Simulation summary

Formula	Symmetry	Functional	Calculated bandgap energy [eV]
rhombohedral CaGe(BO₃)₂	R3̄c	HSE	6.67